Computed values

Q: What does MACE-MPA-0 (machine-learned potential) give for lithium niobate-type MgTiO3?
A: The single-crystal elastic constant C44 is 63.45 GPa and the Poisson's ratio (Hill) is 0.290.

Task: estimate the PET-OMat-S+D3(BJ) (machine-learned potential) result for BeS (P-3m1).
Answer: single-crystal elastic constant C44 5.11 GPa and Poisson's ratio (Hill) 0.280

Q: What does DFT-PBEsol give for InN (P42/mnm)?
A: The single-crystal elastic constant C44 is 42.73 GPa, the Poisson's ratio (Hill) is 0.340, the Vickers hardness (empirical model) is 6.752 GPa, the isotropic aggregate VP is 5.294 km/s, the S-wave velocity of the polycrystalline material is 2.604 km/s and the θD^el is 343.9 K.
When InN (P63mc) is measured, the Vickers hardness is 11.2 GPa and the Debye temperature is 660 K (298 K).

Task: estimate the SevenNet-l3i5 (machine-learned potential) result for Zr2Rh2Ag (P4/mbm).
Answer: single-crystal elastic constant C44 33.93 GPa, Poisson's ratio (Hill) 0.391, isotropic aggregate VP 4.481 km/s, S-wave velocity of the polycrystalline material 1.899 km/s and θD^el 241.2 K

Task: estimate the MACE-MPA-0 (machine-learned potential) result for hexagonal Sr2Zn6Ga3 intermetallic (No. 189).
Answer: single-crystal elastic constant C44 18.56 GPa, Poisson's ratio (Hill) 0.282, isotropic aggregate VP 3.554 km/s, S-wave velocity of the polycrystalline material 1.957 km/s and θD^el 235.8 K

Task: estimate the PET-OMat-S (machine-learned potential) result for rhombohedral In4AlAs3Sb2 (No. 160).
Answer: single-crystal elastic constant C44 19.56 GPa, Poisson's ratio (Hill) 0.291, Vickers hardness (empirical model) 3.269 GPa, isotropic aggregate VP 3.797 km/s, S-wave velocity of the polycrystalline material 2.060 km/s and θD^el 217.7 K

Task: estimate the PET-OMat-S (machine-learned potential) result for BaCa3Sr4Cd8 (R3m).
Answer: single-crystal elastic constant C44 9.66 GPa, highest Gamma-point phonon wavenumber of the calculated cell 150.6 cm⁻¹, Poisson's ratio (Hill) 0.328, isotropic aggregate VP 2.555 km/s, S-wave velocity of the polycrystalline material 1.292 km/s and θD^el 130.2 K

Task: estimate the PET-OMat-S (machine-learned potential) result for WMnNi2 (I4/mmm).
Answer: single-crystal elastic constant C44 144.0 GPa, Poisson's ratio (Hill) 0.271, isotropic aggregate VP 5.203 km/s, S-wave velocity of the polycrystalline material 2.914 km/s and θD^el 420.1 K

Task: estimate the MACE-MPA-0 (machine-learned potential) result for trigonal scandium tin oxide Sc6Sn2O (No. 164).
Answer: single-crystal elastic constant C44 43.19 GPa, Poisson's ratio (Hill) 0.259, isotropic aggregate VP 5.336 km/s, S-wave velocity of the polycrystalline material 3.045 km/s and θD^el 370.8 K

Task: estimate the EAM (force field) result for tetragonal Au3Cu2 intermetallic (No. 139).
Answer: single-crystal elastic constant C44 59.32 GPa, Poisson's ratio (Hill) 0.406, isotropic aggregate VP 3.888 km/s, S-wave velocity of the polycrystalline material 1.547 km/s and θD^el 213.6 K

Task: estimate the Stillinger-Weber (force field) result for CdHg4S2Se3 (I-4m2).
Answer: single-crystal elastic constant C44 27.07 GPa, Poisson's ratio (Hill) 0.319, isotropic aggregate VP 3.409 km/s, S-wave velocity of the polycrystalline material 1.757 km/s and θD^el 195.6 K

Task: estimate the DFT-PBEsol result for tetragonal titanium tungsten silicide Ti2WSi2 (No. 127).
Answer: single-crystal elastic constant C44 145.2 GPa, Poisson's ratio (Hill) 0.231, isotropic aggregate VP 6.835 km/s, S-wave velocity of the polycrystalline material 4.040 km/s and θD^el 547.5 K

Task: estimate the MACE-MPA-0 (machine-learned potential) result for tetragonal ScHfZnIn intermetallic (No. 99).
Answer: single-crystal elastic constant C44 65.49 GPa, Poisson's ratio (Hill) 0.289, isotropic aggregate VP 4.107 km/s, S-wave velocity of the polycrystalline material 2.236 km/s and θD^el 272.8 K

Task: estimate the DFT-PBEsol result for cubic YScPd2 intermetallic (No. 225).
Answer: single-crystal elastic constant C44 28.37 GPa, Poisson's ratio (Hill) 0.374, isotropic aggregate VP 4.469 km/s, S-wave velocity of the polycrystalline material 2.007 km/s and θD^el 251.9 K

Q: What does SevenNet-0 (machine-learned potential) give for tetragonal HfCuGeSi (No. 129)?
A: The single-crystal elastic constant C44 is 53.13 GPa, the Poisson's ratio (Hill) is 0.338, the isotropic aggregate VP is 4.421 km/s, the S-wave velocity of the polycrystalline material is 2.185 km/s and the θD^el is 291.2 K.

Q: What does EAM (force field) give for FePt2Ni2 (R3m)?
A: The single-crystal elastic constant C44 is 48.96 GPa, the Poisson's ratio (Hill) is 0.370, the isotropic aggregate VP is 4.093 km/s, the S-wave velocity of the polycrystalline material is 1.859 km/s and the θD^el is 269.9 K.